Simulation summary

Formula  Symmetry  Functional  Frequency of the lowest Γ-point optical mode (negative values denote imaginary frequencies) [cm⁻¹]
triclinic Hg1 In6 Te4  P-1, #2  GGA-PBEsol  15.14